DFT results

Compound; Symmetry; System; Theory; Remark; Substitutional energy [eV]
CaZn11; I41/amd, tetragonal; Al at the Zn position (site 3 of 3), sublattice concentration 1/22; GGA-PBEsol; -; 0.16
Ti5Ta; P-62m, hexagonal; vanadium at the Ta position, sublattice concentration 1/6; GGA-PBEsol; -; 0.14
In3Ga3P2Sb4; Cm; Al substituting for In (site 3 of 3), 1 in 9; PET-OMAD-S (machine-learned potential); -; -0.43
Ta2Nb4C3; Cm, monoclinic; W at the Nb position (site 4 of 4), sublattice concentration 1/12; MS0; doubtful: it includes the strain energy of another functional's geometry; 0.72